{"compound": "monoclinic Ti8C2N3", "space_group": "C2/m, monoclinic", "method": "r2SCAN with the coupling to phonons", "linear specific heat coefficient at the r2SCAN level [mJ/(mol K²)]": 21.27}